First-principles data

At the r²SCAN level, a stack of monoclinic HfO2(010) between Mo(110) electrodes (interface ID: 2) (remark: one small model of the interface) shows a density per area of Mo–Hf bonds joining the electrode to the oxide of 3.7 per nm², an average Mo-Hf bond length at the electrode/oxide interface, from electrode to oxide of 3.32 Å, a density per area of Mo–O bonds joining the electrode to the oxide of 15.0 per nm² and an average Mo-O bond length at the electrode/oxide interface, from electrode to oxide of 2.18 Å.